When monoclinic TiTaWVC2 (Pm, monoclinic) (uniaxially strained by +1.5% along [100]) is calculated with DFT (r2SCAN), the longest center-to-vertex distance in the V coordination polyhedron is 2.111 Å and the average transverse strain is -0.315 %.

We ran DFT-PBE on BaMgF2Br2 (Cm) (on the lattice of BaMgF2Cl2) (remark: doubtful) and found that its directionally averaged hole effective mass (harmonic mean) is 1.048 m_0.

When rhombohedral ordered Ga0.4Al0.6As (R3m, rhombohedral) is calculated with SevenNet-0 (machine-learned potential), the lowest Γ-point phonon frequency excluding acoustic modes (imaginary reported as negative) is 46.83 cm⁻¹.

When anti-Ruddlesden-Popper Sr4Sb2O (I4/mmm, tetragonal) (+2.25% shear, axes [100] and [001]) is calculated with DFT-PBEsol, the total energy per atom referenced to zero strain is 1.172 meV per atom and the shearing stress is 0.560 GPa.

We ran DFT-PBE on orthorhombic Ba3Mn4Hg6In (Immm, orthorhombic) and found that its total magnetic moment per atom is 1.10 μB per atom.

We ran HSEsol on brookite TiO2 (Pbca) (-4.5% biaxial strain in the (001) plane) and found that its theoretical direct band gap is 3.694 eV. In experiments on unstrained TiO2 (brookite, Pbca), the band gap is 3.2 eV (approximate).

We ran Stillinger-Weber (force field) on rhombohedral CdHgZn3S5 (R3m, rhombohedral) (biaxially strained by -2.25% in the (11-20) plane, cell otherwise fixed) and found that its total energy per atom referenced to zero strain is 14.29 meV per atom and its average in-plane normal stress (+ tensile, − compressive) is -4.977 GPa.

We ran DFT (r2SCAN) on rhombohedral ZnSiPBi (R3m, rhombohedral) (remark: doubtful: the k-mesh, or the interpolation on it, may be too coarse) and found that its Fermi-level density of states is 0.631 states/eV per atom and its avg. Fermi velocity v_F is 5.171 10⁵ m/s.